Simulation summary

[r2SCAN meta-GGA] Al(IO3)3 [P63], at 600 K: lattice thermal conductivity = 1.3 W m⁻¹ K⁻¹, phonon thermal conductivity of the isotopically pure crystal = 1.3 W m⁻¹ K⁻¹, κ_lat (grain size 100 nm) = 1.2 W m⁻¹ K⁻¹, lattice thermal diffusivity = 0.50 mm²/s, C_V = 2.66 MJ/(m³ K), specific-heat-weighted anharmonic phonon linewidth in percent of frequency = 4.1
[r2SCAN meta-GGA] Hf2ZrPt4Sb4 [I-42m], at 300 K: phonon frequency below which 50% of the heat is carried = 41 1/cm, phonon frequency below which 90% of the heat is carried = 92 1/cm
[r2SCAN meta-GGA] zinc tantalate [P4_2/mnm]: √⟨u²⟩ per Cartesian component for Zn at 0 K = 0.044 Å, √⟨u²⟩ per Cartesian component for Ta at 0 K = 0.030 Å, √⟨u²⟩ per Cartesian component for O at 0 K = 0.054 Å
[r2SCAN meta-GGA] Y3InO (yttrium indium oxide) [Pm-3m]: mean on-site force constant Φ_ii of Y = 116 N/m, mean on-site force constant Φ_ii of In = 76 N/m, mean on-site force constant Φ_ii of O = 113 N/m